Simulation summary

formula, system, functional, contribution of the assigned motion to the band [%]
α-cristobalite SiO2(101) with 4.9 single silanols per nm², "band of the torsion of OH bonded to Si (2 modes per cell) at the reacting site before the step Zr-O-H* + HfCl4 → Zr-O-HfCl3* + HCl (earlier: ZrCl4 binds at O-H and loses Cl as HCl, then H2O replaces the grafted group's Cl with OH, releasing HCl (three times)), 1.6 nm² cell", r2SCAN+rVV10, 59